{"formula": "tantalum carbide", "sg": "Fm-3m, No. 225", "case": "one He atom captured by the Ta monovacancy, nearest neighbors of He: 6 C", "xc": "r2SCAN", "He LVM energy (lowest of 3 modes, fixed host) [meV]": 70, "ħω_2 of He in the frozen host (ω1 ≤ ω2 ≤ ω3) [meV]": 70, "vibrational quantum hν of He in a rigid host (stiffest of three modes) [meV]": 70}